DFT results

According to MACE-MPA-0 (machine-learned potential), In4BAs2PSb2 (space group Cm, #8) (biaxial ε_∥ = -0.8%, (001) plane) has an energy relative to the unstrained cell of 0.785 meV/atom and a mean in-plane stress, positive in tension of -0.567 GPa.

According to rVV10, Hf2SSe3 (space group Pm, #6) (remark: without LO-TO splitting) has a highest zone-center phonon frequency of 281 cm-1.

According to PET-OMAD-S (machine-learned potential), HfTaNi4Si4 (space group Cmmm, #65) (under 10 GPa pressure) (remark: without LO-TO splitting) has a highest zone-center phonon frequency of 587 cm-1.

At the HISS+SOC level, LiLuPdSn (space group F-43m) (remark: doubtful) shows a mean electron effective mass of 0.36 m_e.

According to HSE, TaAu (space group P4/nmm, #129) (-1.2% [100] uniaxial strain) has a calculated band gap of 0.00 eV.

According to optB86b-vdW, FeCu2Zn4 (space group I4/mmm) has a calculated band gap of 0.00 eV.

At the r²SCAN level, CuPS3 (space group P42/mnm) (at 2 GPa) shows a static dielectric constant of 8.6.

According to r²SCAN, K2YTlI6 (space group R3, #146) has a static dielectric constant of 8.0.

At the TASK level, Ga2Al3P4As (space group Imm2, #44) (under 4 GPa pressure) shows a calculated band gap of 2.30 eV.

According to r²SCAN, Cs2Na2HfTe4 (space group C222, #21) has a volume of 44.5 Å³/atom.

According to SevenNet-l3i5+D3(BJ) (machine-learned potential), MgY2SiO6 (space group R-3, #148) has a formation energy of -3.23 eV/atom.

According to HSEsol, wurtzite beryllium sulphide (under 4.5 GPa pressure) has a calculated band gap of 4.25 eV. Experiment gives BeS (F-43m) at ambient pressure a band gap of 5.5 eV.

According to GGA-PBEsol, ScRhGaAl4 (space group P4/mmm, #123) has a phonon-limited resistivity at 300 K of 13.2 μΩ cm.

At the r²SCAN+SOC level, TiNbC (space group I4_1md, #109) shows a formation energy of -0.66 eV/atom.

According to GGA-PBEsol, KAsS2 (space group P-3m1, #164) has an elastic constant C13 of 28.21 GPa, an elastic constant C33 of 93.46 GPa, an elastic constant C44 of 27.31 GPa, a median energy of the optical transitions of 3.449 eV, a Poisson's ratio (Hill average) of 0.255 and a longitudinal speed of sound in a polycrystal of 5.198 km/s.

According to r²SCAN, TiNb5 (space group P-6m2) has a density of 7.821 g/cm³, a mean distance to the nearest neighbour of 2.675 Å, a lattice constant a of 4.841 Å, a lattice constant c of 5.359 Å, a mean distance from Ti to its 11 nearest neighbours of 2.939 Å and a mean distance from Nb to its 11 nearest neighbours of 2.974 Å.

According to r²SCAN+SOC, Sc2Pt3Zn (space group P-3m1, #164) has a volume of 16.5 Å³/atom.

At the GGA-PBEsol level, MAX-phase niobium gallium carbide (+1.5% equibiaxial strain in (0001), other strain components zero) (remark: without LO-TO splitting) shows a highest zone-center phonon frequency of 635 cm-1.

At the HSE level, SnPb7Si4 (space group P1) (remark: doubtful: it includes the strain energy of another functional's geometry) shows a formation energy of 0.27 eV/atom.

According to r²SCAN, ZrV2C2 (space group R-3m, #166) has a volume of 11.8 Å³/atom.

According to rVV10, MoO2I2 (space group C2/c, #15) (under 2 GPa pressure) has a calculated band gap of 0.00 eV.

According to PET-OMat-S (machine-learned potential), TiTaN (space group P4/mmm) has a formation energy of -1.11 eV/atom.

According to GGA-PBEsol, SrNiAlGe2 (space group I4mm, #107) has a resistivity times mean free path, ρλ (in the basal plane) of 18.66 10⁻¹⁶ Ω m², a resistivity times mean free path, ρλ (along c) of 15.29 10⁻¹⁶ Ω m², a Poisson's ratio (Hill average) of 0.264, a longitudinal speed of sound in a polycrystal of 4.984 km/s, a transverse speed of sound in a polycrystal of 2.822 km/s and an elastic Debye temperature of 352.0 K.

According to GGA-PBEsol, Li3CeBi2 (space group P-3m1, #164) has a net magnetic moment of 0.16 μB/atom.

At the r²SCAN+rVV10+SOC level, InGaNSb (space group Pmn2_1, #31) (remark: doubtful: it includes the strain energy of another functional's geometry) shows a formation energy of -0.15 eV/atom.

According to PET-OMAD-S+D3(BJ) (machine-learned potential), In2TeSe (space group P1, #1) (remark: doubtful: it relaxed to a cell whose proportions differ from the given one's by over 8%) has a volume of 26.2 Å³/atom.

At the LDA level, BaSrBi2O2Se3 (space group Cm) (remark: doubtful) shows a mean electron effective mass of 0.34 m_e.

At the GGA-PBEsol level, VSi (space group P2_13, #198) shows a bulk modulus of 192 GPa.

According to GGA-PBEsol, CuAl2Se3Br (space group Cm, #8) has a mean electron effective mass of 0.18 m_e.

According to rVV10, GeBiTe3 (space group R-3, #148) has a lowest optical phonon at the zone centre (negative if imaginary) of 27.23 cm⁻¹.

At the r²SCAN level, Rh2In3 (space group P-3m1, #164) shows a phonon-limited resistivity at 300 K of 15.1 μΩ cm.

At the optB86b-vdW level, Sc4TiVNi6 (space group C2/m, #12) (under 10 GPa pressure) shows a density of states within about 0.4 eV of the Fermi level of 0.863 states/eV per atom.